DFT results

Crystal & Symmetry & Case & Method & Volume [Å³ per atom] \\
\hline
monoclinic ordered In$_{0.5}$Ga$_{0.5}$As$_{0.25}$P$_{0.5}$Sb$_{0.25}$ & P2, no. 3 & external pressure of 1.5 GPa & PBEsol+D3 & 24.8 \\
rhombohedral ordered Si$_{0.5}$Sn$_{0.5}$ & R$\bar{3}$m, no. 166 & - & GFN1-xTB (tight binding) & 26.5 \\
tetragonal CdCuAgSiSe$_4$ & I$\bar{4}$, no. 82 & - & DFT (LDA) & 22.9 \\
As4Se3 & R-3m & at 4.5 GPa & MACE-MPA-0+D3(BJ) (machine-learned potential) & 20.7 \\